First-principles data

Crystal & Symmetry & Method & Hole conductivity effective mass (directional harmonic mean) [m_0] \\
\hline
Hf2SrBa3O8 & No. 38 & GGA-PBEsol & 1.562 \\
Cs2LiVS4 & Fddd & GLLB-SC & 2.585 \\